First-principles data

GaIn3TeSe3 in Pm, Pm-type order, 28% pairs of dissimilar atoms by PET-OMAD-S+D3(BJ) (machine-learned potential) → energy relative to the Pm order with 39% unlike pairs -1.093 meV/atom